According to ωB97X-D3(BJ), gaseous Ta(CF3)F4⁺ (doublet, cation of: tetrafluoro(trifluoromethyl)tantalum) has a ∠(F–Ta–F)_max of 117 °.
According to ωB97X-D3(BJ), gaseous TaF4Cl⁺ (doublet, cation of: chlorotetrafluorotantalum) has a ∠(F–Ta–F)_max of 118 °.
At the ωB97X-D3(BJ) level, gaseous TaF4Cl (name: chlorotetrafluorotantalum) shows a ∠(F–Ta–F)_max of 173 °.